First-principles data

Formula, Symmetry, Functional, Result, observed
CsGeI3, R3m, HSE06 hybrid DFT, calculated energy gap 1.1 eV, band gap = 1.6 eV
LaErS3, P21/m, r2SCAN meta-GGA, electron m* (∥ b) 0.39 m0; effective mass mn* for electrons 7° away from the c axis 0.56 m0; effective electron mass at 7° to the a* axis 0.61 m0, -